Calculated properties

Within rev-vdW-DF2, HF dissociation (HF* → F* + H*) on Mo₃Si(110), Si terminated, at a F precoverage of 17.7 per nm² (1.35 nm² cell) (remark: the barrier may be too high, as the path starts above the reactants' lowest state; the surface itself rearranges; the layer rearranges into a higher form than its reference, and a lower one may exist) is found to have a stretched F-H bond length in the TS geometry (bond breaking) of 1.08 angstrom, a transition-state imaginary-mode wavenumber with immobile slab atoms, sign dropped of 462 1/cm, a net charge on the adsorbate at the saddle point (Bader partitioning) of -0.31 e and a zero-point energy correction to the forward activation energy of -0.09 eV.